Calculated properties

crystal; space group; theory; result; expt.
HfTi₃N₄; P6₃/mmc, no. 194; r2SCAN; "density 7.80 g/cm³; energy above competing phases 63 meV/atom; cohesive energy 6.82 eV/atom; states at Fermi level 0.35 per eV per atom"; -
Al₃VO₆; R-3, no. 148; r2SCAN+U; "density 4.25 g/cm³; energy above competing phases 18 meV/atom"; -
Ba₉W₇O₂₇; R-3m, no. 166; r2SCAN; "density 8.22 g/cm³; states at Fermi level 0.055 per eV per atom"; -
Cd₇(BO₃)₄; P2₁/c, no. 14; r2SCAN; "density 5.79 g/cm³; energy above competing phases 31 meV/atom; cohesive energy 4.69 eV/atom"; -
Ac₂TeSe; Fd-3m, no. 227; r2SCAN+rVV10; "density 8.05 g/cm³; energy above competing phases 0 meV/atom; cohesive energy 5.19 eV/atom; states at Fermi level 0.48 per eV per atom"; -
Li₂Pd₂Cu; I4/mmm, no. 139; r2SCAN; "density 7.16 g/cm³; energy above competing phases 73 meV/atom; cohesive energy 3.31 eV/atom; states at Fermi level 0.22 per eV per atom"; -
MgSiN₂; Pmc2₁, no. 26; r2SCAN; "density 3.16 g/cm³; energy above competing phases 73 meV/atom; cohesive energy 5.29 eV/atom"; MgSiN2 (Pna21): density 3140 kg/m³, or 3.14 g/cm³ (ceramic, 300 K)
LiSrNi; P-62m; r2SCAN; "density 3.75 g/cm³; cohesive energy 2.49 eV/atom; states at Fermi level 0.615 per eV per atom"; -